r2SCAN+rVV10 shifted to the HSE06 gap gives RbDyCdBr6 (space group P-31c, no. 163) (remark: 4f levels left out) an E_onset (direct absorption, α = 1/μm) of 4.72 eV, a calculated offset of the absorption onset above the band gap of 0.05 eV, an E_onset (direct absorption, α = 10/μm) of 5.07 eV, an α_direct at λ = 589 nm of 0.00 per μm and an ideal solar cell efficiency η (thickness L = 0.5 μm, direct absorption) of 0.0 %.